DFT results

NbOZr3(110) surface (Pm-3m)
functional: DFT-r2SCAN
work function φ: 3.08 eV

V2B5 (R-3m), (0001) surface
functional: DFT-r2SCAN
work function φ: 6.52 eV

Ti3NbTc4 (I4/mmm), (105) surface
functional: DFT-r2SCAN
work function φ: 3.85 eV

LaNiGa2 (Cmcm), (131) surface, no spin
functional: DFT-r2SCAN
work function φ: 3.55 eV

Ni11Pd6Au4 (C2/m), (001) surface
functional: DFT-r2SCAN
work function φ: 5.05 eV

Ba5O4(130) surface (I4/m)
functional: DFT-r2SCAN
work function φ: 2.28 eV

Cu4Nb3Rh11(191) surface (Cmmm)
functional: DFT-r2SCAN
work function φ: 4.83 eV

CaGa6Ni4(11-20) surface (P-6m2), treated as non-magnetic
functional: DFT-r2SCAN
work function φ: 4.20 eV

Ag4Pd2Sn(010) surface (Cmmm)
functional: r²SCAN+rVV10
work function φ: 4.21 eV

Ir3Sb2Te9(010) surface (Cmcm)
functional: DFT-r2SCAN
work function φ: 4.69 eV

NaO3W(100) surface (C2/m)
functional: DFT-r2SCAN
work function φ: 2.68 eV

Cu7MgV6(001) surface (C2/m)
functional: DFT-r2SCAN
work function φ: 3.66 eV